Computed values

Formula  System  Method  Remark  Result
β-ZrF4(-111) slab  reaction Zr* + 4 F* + 2 CH4(g) → Zr vacancy + ZrF2(CH3)2(g) + 2 HF(g) at a top Zr atom (originally bonded to 6 F), 1.80 nm² cell  rev-vdW-DF2//r2SCAN+rVV10  r2SCAN+rVV10 missed its lab check on which materials etch  overall reaction energy per atom removed 6.79 eV
a proton bound to O at the head-to-tail 90° domain wall on (011) in polar orthorhombic (Pca21) HfO2  a twin that exchanges b and c, by the operation (a,c,b), charge +1, defect at (0.25, 0.75, 0.75) of the non-polar parent's cell, 3-fold O site, one defect per 74 Å² of wall  HSE06 on r2SCAN+rVV10 geometries  not checked against measurements; the periodic cell distorts the wall's potential step; the wall slides freely from some places; the wall is held partway through a step, so it depends on the defects' spacing; uncorrected for its images' field, which can attract the wall  E_bind (defect–wall, positive when attractive) 0.266 eV
w-AlN:In with In at 33.3% of cation sites  (0001) film at -1% biaxial strain, one quasi-random Al32In16N48 cell, single domain  r2SCAN+rVV10  -  e33^clamped-ion -0.64 C/m2; internal-strain contribution to the piezoelectric constant e33 1.79 C/m2; elastic constant C33 without internal-strain relaxation 440 GPa
c-indium(III) oxide  F_i-H_i associate, in its lowest form at each charge  HSE06 hybrid DFT  not checked against measurements  relaxation volume in charge state 0 10.0 Å^3; lowest (most negative or least positive) strain derivative of the formation energy among defect orientations, (001) biaxial tension, q = 0 -130 meV/%; maximum dE_f/dε over defect orientations for biaxial tensile strain in the (001) plane, charge state 0 -96 meV/%; rate of change of the formation energy with uniaxial-stress tensile strain along [110], q = 0, lowest value over orientations -83 meV/%; highest slope of formation energy vs. tensile strain among defect orientations, uniaxial stress along [110], charge 0 1 meV/%
a-HfO2 with an OH site density of 6.7 sites/nm²  reaction O-H* + HfCl4 → O-HfCl3* + HCl at a full inhibitor layer of HCOOH (bound by HCOOH + OH* → CHO2* + H2O; 6.7 per nm²), less one molecule per cell,, 1.19 nm² cell, gas at 10 Pa  transition-state theory on rev-vdW-DF2//r2SCAN+rVV10  not checked against measurements; from a constrained structure, not a true saddle; one patch of a glass that a learned potential made; other bonds change too; with estimated vibrations  log10 of the net rate per site in s⁻¹ at 150 °C, ignoring competing reactions -16.2; log10 of the net rate per site in s⁻¹ at 250 °C, ignoring competing reactions -13.3; log10 of the net rate per site in s⁻¹ at 350 °C, ignoring competing reactions -11.4
TaCl5 adsorbed on TiN(111), with a full layer of O in the places of the next N  coverage 1.08 per nm², intact  r2SCAN+rVV10  an idealized termination  surface distortion energy 0.01 eV; energy cost of distorting the adsorbate from its free geometry to its adsorbed geometry 0.11 eV; adsorbate-surface interaction energy E_int at the adsorbed geometry -0.63 eV; non-local van der Waals contribution to the adsorption energy -0.48 eV; adsorption-induced change in zero-point energy 0.01 eV; highest adsorbate harmonic frequency 427 cm⁻¹
the aqueous cleavage of the Si-O bond of Si(OSiH3)(OH)2-OSiH3 (a cluster model of SiO2) by acid hydrolysis with H3O⁺  3 further explicit waters, etchant at 1 mol/L, associative path  ωB97M-V/SMD//B3LYP-D4  this method missed its lab check; the change with temperature is unreliable; probably too high, as the hydronium must stay beside the bond  effective activation Gibbs energy at 80 °C (maximum rise above the lowest preceding minimum, reactants included) 98.9 kJ/mol; common logarithm of the transition-state theory (TST) rate per bond per second in 1 molar etchant at 80 °C -1.8; effective activation Gibbs energy at 160 °C (maximum rise above the lowest preceding minimum, reactants included) 116.1 kJ/mol; common logarithm of the transition-state theory (TST) rate per bond per second in 1 molar etchant at 160 °C -1.0
amorphous mixed oxide of indium, gallium and zinc in the atomic proportions 3:1:2  O atom (neighbours Ga at 1.81 Å (which has 4 O), Zn at 1.90 Å (5 O), In at 2.23 Å (6 O); 3.4 Å from the defect) at an O vacancy (charge 0; the missing O was bonded to 2 In and 1 Ga; nearest metals In at 1.7 Å, In at 2.3 Å, Ga at 2.4 Å, Ga at 3.1 Å and Zn at 3.5 Å)  LAK on r2SCAN geometries  such values missed their lab check; a learned potential made the glass; it may ionize in a larger cell  C_Q(¹⁷O) 3.97 MHz; η (EFG) 0.33